Simulation summary

With r²SCAN+rVV10, we obtain for AlAs2Cs6Li5Se2Te2 [Pccm] a shear modulus G of 13 GPa and a Young's modulus of elasticity of 32 GPa.
With r²SCAN+rVV10, we obtain for GaLiS8Se2Zn8 [P21] a net magnetization of 0.00 μB/atom.
With HSE06, we obtain for BaLa2O4 [Pnma] a calculated smallest valence-to-conduction band separation at the same k-point of 4.62 eV.
With r²SCAN, we obtain for the Nd-Pt-In compound Nd12Pt7In [I4/mcm] a formation energy from the elements of -0.99 eV/atom.
Calculations on orthorhombic LaO3V with r²SCAN+U yield a net magnetization of 0.00 μB/atom.
With r²SCAN, we obtain for WFeGe (tungsten iron germanide) [F-43m] a shear modulus G of 119 GPa and a Young's modulus of elasticity of 305 GPa.
Calculations on BBi2Mn4 [I4/m] with r²SCAN (remark: the magnetic order is undecided) yield a net magnetization of 0.00 μB/atom.
Calculations on La5W2O12 (lanthanum tungsten oxide) [C2/m] with r²SCAN+U+rVV10 (remark: the magnetic order is undecided) yield a site magnetic moment (max.) of 0.18 μB, a saturation magnetization of 0.04 T and a ferromagnetic stabilization energy relative to the lowest competing magnetic order of 0.0 meV per magnetic atom.
Calculations on Ni37Os2O40 (nickel osmium oxide) [P-1] with r²SCAN+U yield a B_0 of 207 GPa.
With HSE06, we obtain for Pd3Se (palladium selenide) [Cmcm] a cell volume per atom of 16.5 A^3/atom.
Calculations on BBaN7O2Si5 [P1] with HSE06 yield a calculated smallest valence-to-conduction band separation at the same k-point of 5.79 eV and a calculated E_gap with SO coupling of 5.44 eV.
With r²SCAN+rVV10, we obtain for FeK8S16Sb7 [C2] (remark: the magnetic order is undecided) a site magnetic moment (max.) of 3.62 μB, a saturation magnetization of 0.06 T and a ferromagnetic stabilization energy relative to the lowest competing magnetic order of -1 meV per magnetic atom.
With r²SCAN, we obtain for C14 Laves phase Au2K [P63/mmc] a B_0 of 62 GPa.
With r²SCAN+rVV10, we obtain for the (102) Be2SeTe surface [I-42d] an E_vac − E_VBM of 5.83 eV.
With r²SCAN, we obtain for Fe5SiB2 [I4/mcm] a formation energy from the elements of -0.27 eV/atom.
Calculations on Ba7Ca8NiO32 [P1] with PBE0 yield a calculated smallest valence-to-conduction band separation at the same k-point of 4.09 eV, a mass density of 4.35 g/cm3 and an energy relative to competing phases of 87 meV/atom.